Relaxed structures from a DFT study of an adlayer of tmeda on Al-terminated Ni2Al3(10-11)

They can include metastable forms and reference structures, such as a clean host or a free molecule. Learned potentials proposed many of the starting structures, and made any amorphous part.

A slab (Al60C6H16N2Ni30), relaxed in rev-vdW-DF2 with the first 50 atoms held:
114
Lattice="11.7163 0 0 -5.5533 10.3166 0 0 0 30" pbc="T T F"
Al 5.361 1.13 6
Al 1.908 3.193 6
Al -1.546 5.256 6
Al 6.716 7.32 6
Al 3.262 9.383 6
Al 2.685 0.572 6.107
Al 8.154 1.882 6.054
Al -0.769 2.635 6.107
Al 4.7 3.946 6.054
Al 7.493 4.698 6.107
Al 1.246 6.009 6.054
Al 4.039 6.762 6.107
Al -2.208 8.072 6.054
Al 0.585 8.825 6.107
Al 6.055 10.136 6.054
Ni 9.837 0.777 7.418
Ni 6.383 2.841 7.418
Ni 2.929 4.904 7.418
Ni -0.524 6.967 7.418
Ni -3.978 9.031 7.418
Ni 7.162 0.221 7.528
Ni 3.708 2.284 7.528
Ni 0.254 4.348 7.528
Ni -3.2 6.411 7.528
Ni 5.063 8.474 7.528
Al 2.598 0.427 8.839
Al -0.856 2.49 8.839
Al 7.407 4.553 8.839
Al 3.953 6.617 8.839
Al 0.499 8.68 8.839
Al 5.391 1.179 8.892
Al 8.184 1.932 8.946
Al 1.937 3.243 8.892
Al 4.73 3.995 8.946
Al -1.517 5.306 8.892
Al 1.276 6.059 8.946
Al 6.746 7.369 8.892
Al -2.178 8.122 8.946
Al 3.292 9.433 8.892
Al 6.085 10.185 8.946
Ni 7.074 0.074 10.257
Ni 3.62 2.138 10.257
Ni 0.166 4.201 10.257
Ni -3.287 6.264 10.257
Ni 4.975 8.328 10.257
Ni 0.945 1.582 10.366
Ni 9.207 3.645 10.366
Ni 5.753 5.708 10.366
Ni 2.299 7.771 10.366
Ni -1.155 9.835 10.366
Al 1.193 5.925 11.639
Al -2.262 7.986 11.629
Al 6.013 10.055 11.641
Al 2.617 0.459 11.715
Al 5.423 1.238 11.734
Al 8.09 1.79 11.702
Al -0.845 2.504 11.713
Al 4.649 3.846 11.701
Al 7.401 4.552 11.697
Al 3.949 6.604 11.683
Al 0.524 8.727 11.73
Al 3.34 9.482 11.737
Al 1.959 3.297 11.766
Al -1.502 5.343 11.768
Al 6.765 7.4 11.785
Ni -1.268 9.639 13.149
Ni 0.851 1.387 13.188
Ni 9.119 3.473 13.198
Ni 5.632 5.534 13.225
Ni -0.469 7.039 13.241
Ni 2.169 7.6 13.172
Ni 9.846 0.907 13.323
Ni 6.444 2.936 13.327
Ni 3.036 4.978 13.325
Ni -3.937 9.127 13.266
Al 5.408 1.068 14.373
Al 1.968 3.143 14.446
Al 7.582 4.841 14.388
Al 1.104 5.72 14.403
Al 4.103 6.977 14.364
Al -2.364 7.8 14.4
Al 3.093 9.47 14.382
Al 5.829 9.839 14.396
Al 2.761 0.619 14.478
Al -0.667 2.723 14.452
Al -1.521 5.243 14.469
Al 6.719 7.326 14.497
Al 0.542 8.818 14.538
Al 8.066 1.824 14.687
Al 4.628 3.724 14.662
H 6.859 4.25 16.65
H 5.99 1.575 16.835
H 5.196 6 16.835
N 4.814 3.912 16.91
H 3.463 5.541 16.898
N 8.042 1.95 16.951
H 9.412 0.338 17.091
H 8.842 3.929 17.1
H 2.137 10.18 17.127
H 10.025 2.619 17.229
H 4.007 1.976 17.316
C 4.467 5.306 17.279
C 6.654 2.221 17.436
H 2.846 3.309 17.364
C 6.221 3.685 17.356
C 8.419 0.61 17.472
C 9.008 2.926 17.512
C 3.872 3.019 17.628
H 6.347 4.163 18.347
H 4.479 5.422 18.38
H 6.589 1.875 18.485
H 8.439 0.631 18.578
H 8.931 2.949 18.616
H 4.013 3.121 18.721

A slab (Al60C6H16N2Ni30), relaxed in rev-vdW-DF2 with the first 50 atoms held:
114
Lattice="11.7163 0 0 -5.5533 10.3166 0 0 0 30" pbc="T T F"
Al 5.361 1.13 6
Al 1.908 3.193 6
Al -1.546 5.256 6
Al 6.716 7.32 6
Al 3.262 9.383 6
Al 2.685 0.572 6.107
Al 8.154 1.882 6.054
Al -0.769 2.635 6.107
Al 4.7 3.946 6.054
Al 7.493 4.698 6.107
Al 1.246 6.009 6.054
Al 4.039 6.762 6.107
Al -2.208 8.072 6.054
Al 0.585 8.825 6.107
Al 6.055 10.136 6.054
Ni 9.837 0.777 7.418
Ni 6.383 2.841 7.418
Ni 2.929 4.904 7.418
Ni -0.524 6.967 7.418
Ni -3.978 9.031 7.418
Ni 7.162 0.221 7.528
Ni 3.708 2.284 7.528
Ni 0.254 4.348 7.528
Ni -3.2 6.411 7.528
Ni 5.063 8.474 7.528
Al 2.598 0.427 8.839
Al -0.856 2.49 8.839
Al 7.407 4.553 8.839
Al 3.953 6.617 8.839
Al 0.499 8.68 8.839
Al 5.391 1.179 8.892
Al 8.184 1.932 8.946
Al 1.937 3.243 8.892
Al 4.73 3.995 8.946
Al -1.517 5.306 8.892
Al 1.276 6.059 8.946
Al 6.746 7.369 8.892
Al -2.178 8.122 8.946
Al 3.292 9.433 8.892
Al 6.085 10.185 8.946
Ni 7.074 0.074 10.257
Ni 3.62 2.138 10.257
Ni 0.166 4.201 10.257
Ni -3.287 6.264 10.257
Ni 4.975 8.328 10.257
Ni 0.945 1.582 10.366
Ni 9.207 3.645 10.366
Ni 5.753 5.708 10.366
Ni 2.299 7.771 10.366
Ni -1.155 9.835 10.366
Al 8.112 1.794 11.639
Al 1.192 5.932 11.643
Al -2.266 7.998 11.633
Al 6.021 10.055 11.615
Al 5.44 1.236 11.721
Al -0.821 2.521 11.729
Al 1.962 3.311 11.721
Al 4.641 3.856 11.689
Al 7.397 4.55 11.685
Al 3.967 6.628 11.714
Al 0.508 8.723 11.732
Al 2.625 0.469 11.752
Al -1.503 5.349 11.77
Al 6.765 7.397 11.799
Al 3.321 9.464 11.771
Ni 9.863 0.864 13.242
Ni 0.834 1.353 13.232
Ni 9.115 3.46 13.165
Ni 2.184 7.603 13.176
Ni -1.299 9.629 13.235
Ni 6.41 2.955 13.291
Ni 3.01 4.984 13.286
Ni 5.628 5.501 13.255
Ni -0.467 7.034 13.253
Ni -3.925 9.116 13.286
Al 1.886 3.174 14.349
Al 5.804 9.775 14.318
Al 5.347 1.106 14.35
Al 7.991 1.652 14.414
Al 7.612 4.819 14.38
Al 1.127 5.765 14.423
Al -2.402 7.705 14.373
Al -0.744 2.647 14.5
Al -1.475 5.184 14.483
Al 4.075 6.884 14.453
Al 6.693 7.294 14.52
Al 0.584 8.857 14.504
Al 3.169 9.402 14.485
Al 2.713 0.618 14.617
Al 4.525 3.671 14.639
H 0.491 1.016 16.815
H -4.672 9.577 16.817
N 2.561 0.553 16.855
H 4.952 1.62 16.867
H 2.241 2.615 16.877
H 6.702 3.245 16.886
N 4.628 3.685 16.897
H 6.298 4.991 16.904
H 2.709 4.587 17.144
H -2.48 8.838 17.094
H -1.086 9.939 17.106
C 1.158 0.243 17.227
H 4.086 5.704 17.174
C 6.02 4.002 17.298
C 2.86 1.898 17.443
C 4.333 2.324 17.449
C -2.125 9.82 17.441
C 3.741 4.71 17.495
H 1.051 0.219 18.327
H 6.109 4.012 18.401
H 2.482 1.89 18.483
H 4.709 2.305 18.49
H -2.177 9.849 18.545
H 3.776 4.654 18.599

A slab (Al60C6H16N2Ni30), relaxed in rev-vdW-DF2 with the first 50 atoms held:
114
Lattice="11.7163 0 0 -5.5533 10.3166 0 0 0 30" pbc="T T F"
Al 5.361 1.13 6
Al 1.908 3.193 6
Al -1.546 5.256 6
Al 6.716 7.32 6
Al 3.262 9.383 6
Al 2.685 0.572 6.107
Al 8.154 1.882 6.054
Al -0.769 2.635 6.107
Al 4.7 3.946 6.054
Al 7.493 4.698 6.107
Al 1.246 6.009 6.054
Al 4.039 6.762 6.107
Al -2.208 8.072 6.054
Al 0.585 8.825 6.107
Al 6.055 10.136 6.054
Ni 9.837 0.777 7.418
Ni 6.383 2.841 7.418
Ni 2.929 4.904 7.418
Ni -0.524 6.967 7.418
Ni -3.978 9.031 7.418
Ni 7.162 0.221 7.528
Ni 3.708 2.284 7.528
Ni 0.254 4.348 7.528
Ni -3.2 6.411 7.528
Ni 5.063 8.474 7.528
Al 2.598 0.427 8.839
Al -0.856 2.49 8.839
Al 7.407 4.553 8.839
Al 3.953 6.617 8.839
Al 0.499 8.68 8.839
Al 5.391 1.179 8.892
Al 8.184 1.932 8.946
Al 1.937 3.243 8.892
Al 4.73 3.995 8.946
Al -1.517 5.306 8.892
Al 1.276 6.059 8.946
Al 6.746 7.369 8.892
Al -2.178 8.122 8.946
Al 3.292 9.433 8.892
Al 6.085 10.185 8.946
Ni 7.074 0.074 10.257
Ni 3.62 2.138 10.257
Ni 0.166 4.201 10.257
Ni -3.287 6.264 10.257
Ni 4.975 8.328 10.257
Ni 0.945 1.582 10.366
Ni 9.207 3.645 10.366
Ni 5.753 5.708 10.366
Ni 2.299 7.771 10.366
Ni -1.155 9.835 10.366
Al 8.103 1.789 11.625
Al 4.658 3.854 11.639
Al 1.191 5.942 11.624
Al 6.022 10.057 11.629
Al -0.839 2.503 11.7
Al 1.964 3.304 11.726
Al 7.425 4.587 11.718
Al -1.483 5.357 11.735
Al 3.971 6.644 11.702
Al -2.268 7.989 11.706
Al 0.484 8.693 11.709
Al 2.628 0.458 11.774
Al 5.418 1.202 11.775
Al 6.771 7.42 11.775
Al 3.314 9.467 11.779
Ni 9.078 3.438 13.149
Ni 0.835 1.38 13.228
Ni 6.422 2.914 13.247
Ni 2.99 5.009 13.224
Ni 5.648 5.517 13.188
Ni 2.195 7.587 13.188
Ni 9.888 0.853 13.254
Ni -0.497 7.059 13.28
Ni -1.315 9.646 13.335
Ni -3.871 9.085 13.371
Al 5.852 9.764 14.339
Al 7.968 1.579 14.393
Al -0.742 2.727 14.419
Al 1.907 3.202 14.374
Al 4.531 3.696 14.425
Al -1.6 5.218 14.387
Al 1.067 5.713 14.357
Al 0.659 8.939 14.418
Al 5.3 1.15 14.468
Al 7.517 4.694 14.493
Al 4.114 6.851 14.455
Al 6.782 7.23 14.462
Al 3.248 9.361 14.499
Al 2.632 0.643 14.674
Al -2.276 7.794 14.694
H 0.103 0.623 16.771
H 0.234 7.754 16.819
H -3.978 9.081 16.847
H 0.766 2.28 16.852
H -0.461 6.106 16.881
H -1.221 9.641 16.864
N 2.217 0.734 16.965
N -1.885 7.674 16.979
C 0.865 1.259 17.248
H 3.063 2.633 17.305
H -2.757 5.787 17.327
C -0.545 7.126 17.281
H 4.218 1.301 17.449
H 7.817 7.129 17.447
C -1.908 9.061 17.503
C -3.304 9.668 17.493
C 3.187 1.604 17.669
C -2.873 6.82 17.681
H 0.687 1.268 18.34
H -0.387 7.109 18.376
H -1.493 9.064 18.53
H -3.732 9.664 18.515
H 3.005 1.569 18.76
H -2.703 6.865 18.773

A slab (Al60C6H16N2Ni30), relaxed in rev-vdW-DF2 with the first 50 atoms held:
114
Lattice="11.7163 0 0 -5.5533 10.3166 0 0 0 30" pbc="T T F"
Al 5.361 1.13 6
Al 1.908 3.193 6
Al -1.546 5.256 6
Al 6.716 7.32 6
Al 3.262 9.383 6
Al 2.685 0.572 6.107
Al 8.154 1.882 6.054
Al -0.769 2.635 6.107
Al 4.7 3.946 6.054
Al 7.493 4.698 6.107
Al 1.246 6.009 6.054
Al 4.039 6.762 6.107
Al -2.208 8.072 6.054
Al 0.585 8.825 6.107
Al 6.055 10.136 6.054
Ni 9.837 0.777 7.418
Ni 6.383 2.841 7.418
Ni 2.929 4.904 7.418
Ni -0.524 6.967 7.418
Ni -3.978 9.031 7.418
Ni 7.162 0.221 7.528
Ni 3.708 2.284 7.528
Ni 0.254 4.348 7.528
Ni -3.2 6.411 7.528
Ni 5.063 8.474 7.528
Al 2.598 0.427 8.839
Al -0.856 2.49 8.839
Al 7.407 4.553 8.839
Al 3.953 6.617 8.839
Al 0.499 8.68 8.839
Al 5.391 1.179 8.892
Al 8.184 1.932 8.946
Al 1.937 3.243 8.892
Al 4.73 3.995 8.946
Al -1.517 5.306 8.892
Al 1.276 6.059 8.946
Al 6.746 7.369 8.892
Al -2.178 8.122 8.946
Al 3.292 9.433 8.892
Al 6.085 10.185 8.946
Ni 7.074 0.074 10.257
Ni 3.62 2.138 10.257
Ni 0.166 4.201 10.257
Ni -3.287 6.264 10.257
Ni 4.975 8.328 10.257
Ni 0.945 1.582 10.366
Ni 9.207 3.645 10.366
Ni 5.753 5.708 10.366
Ni 2.299 7.771 10.366
Ni -1.155 9.835 10.366
Al 8.103 1.797 11.637
Al 1.192 5.924 11.639
Al -2.269 8.001 11.613
Al 6.015 10.038 11.635
Al -0.835 2.511 11.708
Al 1.967 3.305 11.729
Al 4.651 3.851 11.705
Al 7.404 4.554 11.697
Al 3.955 6.613 11.695
Al 0.504 8.708 11.704
Al 2.623 0.468 11.75
Al 5.427 1.224 11.758
Al -1.504 5.346 11.781
Al 6.758 7.388 11.823
Al 3.321 9.465 11.778
Ni 0.837 1.39 13.166
Ni 9.123 3.446 13.162
Ni 2.167 7.611 13.152
Ni -1.282 9.641 13.185
Ni 9.867 0.87 13.255
Ni 6.401 2.95 13.307
Ni 3.027 4.965 13.311
Ni 5.66 5.555 13.265
Ni -0.446 7.036 13.252
Ni -3.951 9.084 13.299
Al -2.387 7.703 14.311
Al 5.233 1.17 14.429
Al 7.955 1.616 14.402
Al 1.986 3.111 14.374
Al 7.622 4.803 14.386
Al 1.126 5.731 14.411
Al 4.049 6.905 14.391
Al 5.861 9.874 14.389
Al -0.702 2.671 14.475
Al -1.485 5.186 14.501
Al 0.604 8.924 14.46
Al 3.21 9.388 14.498
Al 2.658 0.538 14.557
Al 4.652 3.845 14.704
Al 6.683 7.325 14.665
H 4.437 6.134 16.72
H 7.071 5.196 16.803
N 4.697 4.068 16.959
H -2.887 6.803 17.033
N 6.756 7.239 17.024
H 3.044 2.748 17.103
H 2.614 4.482 17.055
H -3.299 8.549 17.068
H 6.642 3.208 17.169
H 5.285 2.077 17.32
H 4.825 8.1 17.307
C 4.989 5.466 17.41
C -3.577 7.553 17.445
H 6.184 9.231 17.377
C 3.331 3.75 17.451
C 6.466 5.848 17.463
C 5.628 3.09 17.573
C 5.856 8.221 17.662
H 4.54 5.601 18.412
H 6.852 5.713 18.493
H -3.504 7.551 18.549
H 3.316 3.782 18.557
H 5.641 3.208 18.672
H 5.897 8.128 18.765

A slab (Al60C6H16N2Ni30), relaxed in rev-vdW-DF2 with the first 50 atoms held:
114
Lattice="11.7163 0 0 -5.5533 10.3166 0 0 0 30" pbc="T T F"
Al 5.361 1.13 6
Al 1.908 3.193 6
Al -1.546 5.256 6
Al 6.716 7.32 6
Al 3.262 9.383 6
Al 2.685 0.572 6.107
Al 8.154 1.882 6.054
Al -0.769 2.635 6.107
Al 4.7 3.946 6.054
Al 7.493 4.698 6.107
Al 1.246 6.009 6.054
Al 4.039 6.762 6.107
Al -2.208 8.072 6.054
Al 0.585 8.825 6.107
Al 6.055 10.136 6.054
Ni 9.837 0.777 7.418
Ni 6.383 2.841 7.418
Ni 2.929 4.904 7.418
Ni -0.524 6.967 7.418
Ni -3.978 9.031 7.418
Ni 7.162 0.221 7.528
Ni 3.708 2.284 7.528
Ni 0.254 4.348 7.528
Ni -3.2 6.411 7.528
Ni 5.063 8.474 7.528
Al 2.598 0.427 8.839
Al -0.856 2.49 8.839
Al 7.407 4.553 8.839
Al 3.953 6.617 8.839
Al 0.499 8.68 8.839
Al 5.391 1.179 8.892
Al 8.184 1.932 8.946
Al 1.937 3.243 8.892
Al 4.73 3.995 8.946
Al -1.517 5.306 8.892
Al 1.276 6.059 8.946
Al 6.746 7.369 8.892
Al -2.178 8.122 8.946
Al 3.292 9.433 8.892
Al 6.085 10.185 8.946
Ni 7.074 0.074 10.257
Ni 3.62 2.138 10.257
Ni 0.166 4.201 10.257
Ni -3.287 6.264 10.257
Ni 4.975 8.328 10.257
Ni 0.945 1.582 10.366
Ni 9.207 3.645 10.366
Ni 5.753 5.708 10.366
Ni 2.299 7.771 10.366
Ni -1.155 9.835 10.366
Al 8.103 1.815 11.63
Al 1.212 5.921 11.644
Al -2.268 7.997 11.627
Al 5.993 10.052 11.626
Al 2.611 0.448 11.7
Al -0.839 2.539 11.736
Al 1.977 3.299 11.721
Al 4.663 3.852 11.707
Al -1.478 5.367 11.709
Al 3.975 6.612 11.711
Al 0.515 8.71 11.703
Al 5.422 1.224 11.781
Al 7.419 4.592 11.773
Al 6.753 7.407 11.777
Al 3.312 9.47 11.77
Ni 9.875 0.847 13.244
Ni 0.817 1.38 13.156
Ni 9.08 3.446 13.234
Ni -0.451 7.06 13.226
Ni 2.198 7.607 13.17
Ni -3.931 9.109 13.243
Ni -1.273 9.639 13.185
Ni 2.998 4.977 13.289
Ni 5.658 5.476 13.34
Ni 6.388 2.959 13.371
Al -1.456 5.197 14.344
Al 2.697 0.642 14.433
Al 7.939 1.542 14.353
Al 1.821 3.19 14.361
Al 1.13 5.803 14.428
Al 4.095 6.876 14.43
Al -2.373 7.745 14.372
Al 5.881 9.839 14.399
Al 5.279 1.125 14.47
Al -0.758 2.618 14.513
Al 6.741 7.289 14.471
Al 0.625 8.917 14.464
Al 3.248 9.363 14.487
Al 4.475 3.718 14.679
Al 7.599 4.715 14.653
N 7.846 4.571 16.935
H 7.918 2.431 16.999
H 2.372 2.813 17.019
H 6.002 2.755 17.005
H 9.489 3.259 17.021
N 4.234 3.836 16.971
H -1.995 5.573 16.976
H 6.074 5.652 16.969
H 2.583 5.134 17.08
H 4.145 5.976 17.069
H -3.418 6.637 17.124
H 3.804 1.764 17.154
C 8.456 3.303 17.396
C -2.996 5.667 17.421
C 3.376 2.728 17.458
C 6.508 4.815 17.542
C 3.616 5.093 17.453
C 5.579 3.604 17.563
H 8.467 3.255 18.501
H -2.915 5.611 18.523
H 3.302 2.78 18.561
H 5.443 3.272 18.61
H 3.605 5.119 18.559
H 6.658 5.172 18.578

A slab (Al60C12H32N4Ni30), relaxed in rev-vdW-DF2 with the first 50 atoms held:
138
Lattice="11.7163 0 0 -5.5533 10.3166 0 0 0 30" pbc="T T F"
Al 5.361 1.13 6
Al 1.908 3.193 6
Al -1.546 5.256 6
Al 6.716 7.32 6
Al 3.262 9.383 6
Al 2.685 0.572 6.107
Al 8.154 1.882 6.054
Al -0.769 2.635 6.107
Al 4.7 3.946 6.054
Al 7.493 4.698 6.107
Al 1.246 6.009 6.054
Al 4.039 6.762 6.107
Al -2.208 8.072 6.054
Al 0.585 8.825 6.107
Al 6.055 10.136 6.054
Ni 9.837 0.777 7.418
Ni 6.383 2.841 7.418
Ni 2.929 4.904 7.418
Ni -0.524 6.967 7.418
Ni -3.978 9.031 7.418
Ni 7.162 0.221 7.528
Ni 3.708 2.284 7.528
Ni 0.254 4.348 7.528
Ni -3.2 6.411 7.528
Ni 5.063 8.474 7.528
Al 2.598 0.427 8.839
Al -0.856 2.49 8.839
Al 7.407 4.553 8.839
Al 3.953 6.617 8.839
Al 0.499 8.68 8.839
Al 5.391 1.179 8.892
Al 8.184 1.932 8.946
Al 1.937 3.243 8.892
Al 4.73 3.995 8.946
Al -1.517 5.306 8.892
Al 1.276 6.059 8.946
Al 6.746 7.369 8.892
Al -2.178 8.122 8.946
Al 3.292 9.433 8.892
Al 6.085 10.185 8.946
Ni 7.074 0.074 10.257
Ni 3.62 2.138 10.257
Ni 0.166 4.201 10.257
Ni -3.287 6.264 10.257
Ni 4.975 8.328 10.257
Ni 0.945 1.582 10.366
Ni 9.207 3.645 10.366
Ni 5.753 5.708 10.366
Ni 2.299 7.771 10.366
Ni -1.155 9.835 10.366
Al 1.196 5.936 11.642
Al 6.003 10.049 11.65
Al 2.609 0.435 11.694
Al 5.42 1.23 11.741
Al 8.088 1.79 11.692
Al -0.864 2.488 11.679
Al 1.963 3.302 11.748
Al 4.65 3.846 11.694
Al 7.413 4.56 11.703
Al 3.965 6.638 11.714
Al 6.775 7.418 11.746
Al -2.26 7.967 11.684
Al 0.508 8.703 11.71
Al -1.487 5.343 11.769
Al 3.323 9.48 11.769
Ni 0.845 1.414 13.147
Ni 9.103 3.457 13.2
Ni 5.641 5.541 13.19
Ni 2.191 7.601 13.176
Ni -1.272 9.644 13.185
Ni 9.871 0.904 13.317
Ni 6.443 2.936 13.317
Ni 3.031 4.985 13.321
Ni -0.488 7.079 13.301
Ni -3.899 9.113 13.298
Al 2.73 0.661 14.417
Al 5.339 1.132 14.38
Al -0.643 2.803 14.369
Al 1.983 3.155 14.413
Al 7.556 4.813 14.409
Al -1.59 5.287 14.447
Al 1.079 5.712 14.388
Al 6.721 7.32 14.405
Al 0.646 8.939 14.443
Al 5.905 9.893 14.417
Al 4.084 6.883 14.461
Al 3.241 9.4 14.457
Al 8.016 1.707 14.64
Al 4.659 3.797 14.654
Al -2.311 7.911 14.653
H 7.405 3.918 16.678
H 5.496 1.866 16.819
H 9.737 3.31 16.847
H -0.102 7.981 16.785
H 10.176 1.574 16.92
N 8.097 1.966 16.933
N 4.814 3.832 16.963
H -0.912 6.423 16.978
N -2.188 8.076 16.951
H -3.179 9.939 16.998
H -1.394 10.035 16.985
H 3.158 2.522 17.14
H 2.744 4.255 17.109
H 6.156 5.485 17.067
H 4.442 5.892 17.212
H 7.451 7.758 17.154
H 6.799 0.319 17.314
C 9.482 2.339 17.299
H -3.263 6.285 17.25
C 5.725 2.75 17.443
C 7.215 3.082 17.381
C -0.893 7.459 17.357
C -2.256 9.485 17.391
H 2.973 10.268 17.368
C 3.465 3.518 17.489
C 5.204 5.154 17.503
H 1.905 6.893 17.462
C -3.325 7.342 17.548
C 7.774 0.706 17.639
H 0.339 4.89 17.944
H 9.581 2.41 18.401
H 7.563 3.416 18.379
H 5.445 2.506 18.486
H -2.27 9.562 18.494
H 3.476 3.544 18.596
H 5.277 5.119 18.608
C 1.855 7.078 18.561
H -3.329 7.435 18.649
H 7.788 0.866 18.735
H 1.994 8.158 18.725
C -0.539 7.471 18.854
C 0.387 5.215 19.008
H 2.703 6.55 19.026
N 0.617 6.641 19.189
H -0.316 8.499 19.187
H 1.204 4.654 19.488
H -0.557 4.928 19.497
H -1.386 7.11 19.461

A slab (Al60C12H32N4Ni30), relaxed in rev-vdW-DF2 with the first 50 atoms held:
138
Lattice="11.7163 0 0 -5.5533 10.3166 0 0 0 30" pbc="T T F"
Al 5.361 1.13 6
Al 1.908 3.193 6
Al -1.546 5.256 6
Al 6.716 7.32 6
Al 3.262 9.383 6
Al 2.685 0.572 6.107
Al 8.154 1.882 6.054
Al -0.769 2.635 6.107
Al 4.7 3.946 6.054
Al 7.493 4.698 6.107
Al 1.246 6.009 6.054
Al 4.039 6.762 6.107
Al -2.208 8.072 6.054
Al 0.585 8.825 6.107
Al 6.055 10.136 6.054
Ni 9.837 0.777 7.418
Ni 6.383 2.841 7.418
Ni 2.929 4.904 7.418
Ni -0.524 6.967 7.418
Ni -3.978 9.031 7.418
Ni 7.162 0.221 7.528
Ni 3.708 2.284 7.528
Ni 0.254 4.348 7.528
Ni -3.2 6.411 7.528
Ni 5.063 8.474 7.528
Al 2.598 0.427 8.839
Al -0.856 2.49 8.839
Al 7.407 4.553 8.839
Al 3.953 6.617 8.839
Al 0.499 8.68 8.839
Al 5.391 1.179 8.892
Al 8.184 1.932 8.946
Al 1.937 3.243 8.892
Al 4.73 3.995 8.946
Al -1.517 5.306 8.892
Al 1.276 6.059 8.946
Al 6.746 7.369 8.892
Al -2.178 8.122 8.946
Al 3.292 9.433 8.892
Al 6.085 10.185 8.946
Ni 7.074 0.074 10.257
Ni 3.62 2.138 10.257
Ni 0.166 4.201 10.257
Ni -3.287 6.264 10.257
Ni 4.975 8.328 10.257
Ni 0.945 1.582 10.366
Ni 9.207 3.645 10.366
Ni 5.753 5.708 10.366
Ni 2.299 7.771 10.366
Ni -1.155 9.835 10.366
Al 1.192 5.929 11.64
Al 2.605 0.429 11.69
Al 5.419 1.232 11.74
Al 8.09 1.79 11.693
Al -0.842 2.512 11.71
Al 4.651 3.846 11.694
Al 7.408 4.562 11.701
Al 3.956 6.611 11.685
Al 6.771 7.422 11.75
Al -2.263 7.972 11.684
Al 0.512 8.717 11.724
Al 3.334 9.484 11.741
Al 6.009 10.057 11.652
Al 1.964 3.293 11.776
Al -1.491 5.348 11.758
Ni 0.848 1.413 13.165
Ni 9.117 3.471 13.175
Ni 5.633 5.526 13.214
Ni 2.19 7.607 13.153
Ni -1.269 9.64 13.19
Ni 9.866 0.904 13.313
Ni 6.451 2.936 13.318
Ni 3.031 4.987 13.323
Ni -0.497 7.069 13.289
Ni -3.895 9.126 13.314
Al 2.781 0.722 14.392
Al 5.434 1.078 14.377
Al 7.573 4.819 14.403
Al -1.556 5.258 14.428
Al 1.098 5.753 14.392
Al 4.108 6.955 14.378
Al 6.736 7.316 14.408
Al 3.166 9.448 14.396
Al 5.877 9.872 14.416
Al -0.685 2.732 14.46
Al 1.921 3.191 14.475
Al 0.608 8.856 14.495
Al 4.61 3.698 14.638
Al 8.08 1.807 14.662
Al -2.315 7.889 14.651
H 6.875 4.238 16.655
H 6.024 1.572 16.834
H 5.204 5.984 16.822
N 4.835 3.898 16.93
H 3.478 5.52 16.913
H -0.151 7.811 16.881
H -3.049 9.977 16.942
N 8.07 1.951 16.968
H -1.059 6.298 16.952
N -2.227 8.034 16.953
H -1.26 9.91 16.967
H 9.449 0.346 17.103
H 8.869 3.928 17.09
H 7.389 7.91 17.145
H 2.176 10.182 17.126
H 10.051 2.622 17.247
H 4.053 1.964 17.346
C 4.487 5.291 17.287
H 8.248 6.352 17.259
C 6.681 2.215 17.449
H 2.87 3.276 17.368
C 6.242 3.676 17.371
C -0.997 7.31 17.387
C -2.178 9.451 17.366
C 8.452 0.614 17.482
C 9.032 2.931 17.524
C -3.431 7.412 17.547
C 3.898 3.006 17.648
H 0.863 5.159 17.663
H 1.885 7.542 17.722
H 6.371 4.156 18.361
H 4.51 5.422 18.387
H 6.609 1.862 18.497
H -2.21 9.557 18.466
H 8.468 0.627 18.59
H 8.95 2.971 18.628
H -3.429 7.514 18.647
H 4.026 3.116 18.743
C 0.757 5.273 18.766
C 1.71 7.49 18.822
C -0.718 7.218 18.896
H -0.109 4.671 19.084
H 1.659 4.847 19.234
N 0.59 6.648 19.215
H 1.547 8.515 19.19
H 2.633 7.104 19.285
H -1.48 6.593 19.393
H -0.761 8.216 19.365
